Computed values

We ran hybrid DFT (HSE06) on Li2CdSiSe4 in Pnma and found that its theoretical band gap is 2.86 eV.
We ran DD-r2SCANH with spin-orbit coupling on AsBiCl3Y in P-3 and found that its theoretical band gap is 1.61 eV.